First-principles data

AgAcF4 (P4/mmm) was studied in r²SCAN shifted to the HSE06 gap, where its photon energy hν at the 1 per micron onset of direct absorption equals 6.14 eV, its computed onset–gap separation (E_onset − E_gap) equals 1.50 eV, its photon energy hν at the 10 per micron onset of direct absorption equals 7.61 eV, its direct absorption coefficient at 589 nm equals 0.00 per μm and its ideal PCE at 0.5 μm absorber thickness (direct transitions only) equals 0.0 %.